Computed values

Within GGA-PBEsol, pyrochlore Y2Ge2O7 in #227 (+2.4% strain applied along the [111] axis) is found to have a theoretical direct gap E_g,dir of 3.373 eV.
ordered W0.75Mo0.25Fe2 in #156 ((10-10) plane strained biaxially by -2%) was studied in GGA-PBE (remark: doubtful), where its c-axis lattice parameter equals 7.623 Å, its ρ equals 12.71 g cm⁻³, its mean nearest-neighbor separation equals 2.407 Å, its d_min(Fe–first shell) equals 2.226 Å, its longest center-to-vertex distance in the Fe coordination polyhedron equals 2.405 Å and its strain component in the direction normal to (10-10) equals 1.495 %.
La4N2S3 in #58 was studied in PW91, where its hole effective mass (harmonic mean over directions) equals 1.240 m_0.
CuGaO2 in P4mm was studied in PBE+D3(BJ), where its density of electronic states g(E) within roughly 0.2 eV on either side of the Fermi level equals 0.357 states/eV per atom and its ⟨v_F⟩ equals 5.155 10⁵ m/s.
Within GGA-PBEsol, Cu2SeSO8 in #38 is found to have a magnetic moment per atom of 0.2 μB/atom.
Within MACE-MPA-0 (machine-learned potential), Zn2GaSc3O8 in #166 is found to have a bulk modulus of 162 GPa.
ordered In0.5Ga1.5O3 in #8 (-2% strain applied along the [100] axis) was studied in vdW-DF2, where its conduction-band effective mass equals 0.16 m_0.
Within PBE+D3(BJ), Bi3Te2S in P-3m1 is found to have a bulk modulus of 39 GPa.
Within rev-vdW-DF2, PbGe4SiN8 in #12 is found to have an E_f of 0.1 eV per atom.
Within GGA-PBEsol, HfNb2CN2 in #156 ((11-20) plane strained biaxially by -2%) is found to have a theoretical bandgap of 0.0 eV.
zinc-blende ZnSe (-2.25% biaxial (110) strain at constant perpendicular cell length) was studied in GGA-PBE, where its energy relative to the unstrained structure equals 10.76 meV per atom and its average in-plane stress (tensile positive) equals -3.374 GPa.
Within PBE+D3(BJ), alpha-Li2O ((111) plane strained biaxially by -2%) is found to have a theoretical direct gap E_g,dir of 5.936 eV.